An H atom (neighbours Zn at 1.67 Å (which has 3 O), Zn at 1.68 Å (3 O); nearest O at 2.61 and 2.72 Å) at interstitial H (charge -1; as H on metal; nearest metals Zn at 1.7 Å, Zn at 1.7 Å, In at 2.6 Å, Ga at 3.3 Å and Zn at 3.3 Å) in am-InGaZnO4 was studied in HSE06 on r2SCAN geometries (remark: such values missed their lab check, which had only other elements; a learned potential made the glass; usually not the lowest form at this charge), where its ²H quadrupole coupling constant C_Q equals 0.072 MHz and its EFG asymmetry parameter η equals 0.23.